Simulation summary

Formula & Symmetry & System & Method & Result \\
\hline
Nb-Mo-Pt compound NbMoPt$_2$ & Pm, monoclinic & -2% (001) biaxial strain & DFT-r2SCAN & D(E) averaged from about 0.2 eV below to about 0.2 eV above E$_F$ 0.754 states/eV per atom; strain energy per atom 12.99 meV atom⁻¹; average in-plane stress (tensile positive) -4.028 GPa \\
TaNb$_3$As$_2$P$_2$ & Pmm2, orthorhombic & uniaxial ε_[001] = +2.4%, ε$_⊥$ = 0 & optB88-vdW & D(E) averaged from about 0.2 eV below to about 0.2 eV above E$_F$ 0.183 states/eV per atom \\